[HSE06] ScRhNiZn (space group F-43m, No. 216): density of states within about 0.4 eV of the Fermi level = 0.376 states/eV per atom
[r2SCAN] Ti11SbAl4C8 (space group Pm, No. 6), close pair: density of states within about 0.4 eV of the Fermi level = 0.345 states/eV per atom, interaction energy of the pair (negative for attraction) = 0.165 eV